DFT (PBEsol) run on Ti2NbCo6Ni3 (R3m), -1% biaxial strain parallel to (11-20) finished: calculated band gap = 0.00 eV